Computed values

* wolframite InTaO4, Ni_{Ta} defect, on 1 of 4 sublattice sites: r2SCAN length of lattice vector a 4.796 Å, b-axis lattice constant 5.734 Å, length of lattice vector c 5.135 Å, ⟨d⟩ from the doped site to its 6 NNs 1.885 Å, atomic volume change ΔΩ/Ω_0 -2.755 %
* Ga2Al5N7 in R3m: r2SCAN formation energy per atom -1.38 eV atom⁻¹
* CaYPd6 in P-6m2, neutral Y vacancy, 48-atom cell: HSE06 DOS within ~0.4 eV of E_F 0.402 states/eV per atom
* eulytine (Bi4Si3O12), Zn_{Bi} defect, on 1 of 8 sublattice sites: PBEsol (remark: doubtful: the moment doesn't fit the electron count, so bands are partly filled on this k-mesh) net spin magnetization integrated over the cell 0.538 Bohr magnetons, maximum atom-resolved spin moment 0.026 Bohr magnetons
* GeS2 in I-42d, Ti substituting for Ge, 1 in 10: HSE06 length of lattice vector a 5.734 Å, length of lattice vector c 9.094 Å, ⟨d⟩ from the doped site to its 4 NNs 2.267 Å, atomic volume change ΔΩ/Ω_0 0.994 %
* RuCo6Rh2 in Immm: PBEsol crystal density 10.95 g/cc, mean nearest-neighbour (NN) spacing 2.473 Å, length of lattice vector a 3.512 Å, b-axis lattice constant 7.489 Å, length of lattice vector c 7.620 Å, average distance d_avg from Rh to the 12 nearest atoms 2.519 Å
* LiNb3O8 in P21/m, Zn substituting for Li, 1 in 4: r2SCAN substitutional energy 2.45 eV
* Ni2Cu(0 0 1) in I41/amd, film 10.5 angstroms in thickness: PBEsol (remark: doubtful) degree of spin polarisation around E_F -71.73 %